{"compound": "HfTi3Cr3N7", "space_group": "I4mm", "system": "O substituting for N (site 6 of 7), 14.3% O", "method": "r²SCAN", "remark": "not the ground state", "density of states within about 0.4 eV of the Fermi level [states/eV per atom]": 0.377, "spin polarisation near the Fermi level [%]": 16.41, "net spin moment of the cell [μB]": 8.746, "largest spin moment on one atom [μB]": 2.974}
{"compound": "BaRuIrAs2", "space_group": "I-4m2", "method": "SOGGA", "density of states within about 0.4 eV of the Fermi level [states/eV per atom]": 0.450}
{"compound": "cobalt chromium iron oxide CoCrFeO4", "space_group": "Imma", "method": "HSE", "remark": "not the ground state", "density of states within about 0.4 eV of the Fermi level [states/eV per atom]": 0.000, "largest spin moment on one atom [μB]": 4.032}
{"compound": "Pd-In compound Pd5In", "space_group": "R32", "method": "MS-B86bl", "density of states within about 0.4 eV of the Fermi level [states/eV per atom]": 1.029}
{"compound": "V5Cu", "space_group": "P2/m", "method": "GGA-PBEsol", "remark": "doubtful: it relaxed to a cell whose proportions differ from the given one's by over 8%", "density of states within about 0.4 eV of the Fermi level [states/eV per atom]": 1.201, "shear modulus (Hill average) [GPa]": 56.59, "Young's modulus (Hill average) [GPa]": 154.7, "Poisson's ratio (Hill average)": 0.366, "longitudinal speed of sound in a polycrystal [km/s]": 6.215, "transverse speed of sound in a polycrystal [km/s]": 2.853}
{"compound": "Ba2Ag2NiO2Se2", "space_group": "I4/mmm", "system": "As(Se) center, 1/8 substitution", "method": "r²SCAN", "density of states within about 0.4 eV of the Fermi level [states/eV per atom]": 0.198, "net spin moment of the cell [μB]": 7.796, "largest spin moment on one atom [μB]": 1.551}
{"compound": "Au-Cu-Ga compound Au3Cu3Ga", "space_group": "P63/m", "method": "r²SCAN", "density of states within about 0.4 eV of the Fermi level [states/eV per atom]": 0.275}
{"compound": "Te3As4", "space_group": "C2/m", "system": "neutral V(As) center (site 3 of 4), 42-atom supercell", "method": "rev-vdW-DF2", "density of states within about 0.4 eV of the Fermi level [states/eV per atom]": 0.292}
{"compound": "TaNbMo4P6", "space_group": "P-6m2", "system": "Sb substituting for P (next to 3 Mo and 3 Ta), 1 in 18", "method": "r²SCAN+SOC", "density of states within about 0.4 eV of the Fermi level [states/eV per atom]": 0.439}
{"compound": "Pd-Au-Ag compound Pd5Au4Ag2", "space_group": "P-1", "method": "HSE", "density of states within about 0.4 eV of the Fermi level [states/eV per atom]": 0.301}
{"compound": "alpha-Co", "space_group": "P63/mmc", "system": "Li(Co) center, 1/36 substitution", "method": "r²SCAN", "density of states within about 0.4 eV of the Fermi level [states/eV per atom]": 0.848, "spin polarisation near the Fermi level [%]": -68.05, "net spin moment of the cell [μB]": 59.44, "largest spin moment on one atom [μB]": 1.828}
{"compound": "Mg-Y-Au compound MgYAu2", "space_group": "P63/mmc", "method": "AM05", "density of states within about 0.4 eV of the Fermi level [states/eV per atom]": 0.539}
{"compound": "Au-In-Sn compound Au3In4Sn2", "space_group": "P3m1", "system": "Mg(Sn) center (site 1 of 2), 1/8 substitution", "method": "GGA-PBEsol", "density of states within about 0.4 eV of the Fermi level [states/eV per atom]": 0.338}
{"compound": "Ru-Rh compound RuRh3", "space_group": "I4/mmm", "system": "neutral Ru(Rh) center (site 1 of 2), 32-atom supercell", "method": "r²SCAN", "density of states within about 0.4 eV of the Fermi level [states/eV per atom]": 1.163}
{"compound": "magnesium vanadium oxide MgV2O4", "space_group": "I41/amd", "system": "In(Mg) center, 1/4 substitution", "method": "r²SCAN+D3(BJ)", "remark": "not the ground state", "density of states within about 0.4 eV of the Fermi level [states/eV per atom]": 0.356, "spin polarisation near the Fermi level [%]": 99.77, "net spin moment of the cell [μB]": 17, "largest spin moment on one atom [μB]": 1.782}
{"compound": "lanthanum copper gallium germanide LaCu2GaGe", "space_group": "P4/nmm", "method": "HSE", "density of states within about 0.4 eV of the Fermi level [states/eV per atom]": 0.342}
{"compound": "Sc-Zr-Zn compound Sc2Zr3Zn2", "space_group": "R3m", "system": "Au(Zn) center (next to 4 Sc, 3 Zn and 4 Zr), 1/8 substitution", "method": "optB88-vdW", "remark": "doubtful: the average over energy may be far from the value at the Fermi level itself, and can even change the other way", "density of states within about 0.4 eV of the Fermi level [states/eV per atom]": 0.798}
{"compound": "InSb-IV", "space_group": "Cmcm", "system": "Co(In) center (site 1 of 2), 1/12 substitution", "method": "r²SCAN", "density of states within about 0.4 eV of the Fermi level [states/eV per atom]": 0.415}
{"compound": "Ca-Mg-Pd compound CaMg8Pd4", "space_group": "C2/m", "method": "GGA-PBEsol", "density of states within about 0.4 eV of the Fermi level [states/eV per atom]": 0.432}
{"compound": "Rh-Ni compound Rh3Ni", "space_group": "Pm-3m", "system": "Ag(Ni) center, 1/8 substitution", "method": "GAM", "density of states within about 0.4 eV of the Fermi level [states/eV per atom]": 1.314, "spin polarisation near the Fermi level [%]": -27.41, "largest spin moment on one atom [μB]": 0.959}
{"compound": "Sn4AsSeS2", "space_group": "P2/m", "method": "HSE", "density of states within about 0.4 eV of the Fermi level [states/eV per atom]": 0.314}
{"compound": "LaPt3B", "space_group": "P4mm", "system": "Au substituting for Pt (9-fold site), 5.56% Au", "method": "HSEsol", "density of states within about 0.4 eV of the Fermi level [states/eV per atom]": 0.198}
{"compound": "Ru-Co-Ni-Zn compound RuCo3Ni3Zn", "space_group": "Fmm2", "method": "r²SCAN", "density of states within about 0.4 eV of the Fermi level [states/eV per atom]": 0.885, "spin polarisation near the Fermi level [%]": -27.39, "largest spin moment on one atom [μB]": 1.904}
{"compound": "Ru-Cu-Al compound RuCuAl4", "space_group": "I4/mmm", "method": "optB88-vdW", "density of states within about 0.4 eV of the Fermi level [states/eV per atom]": 0.487}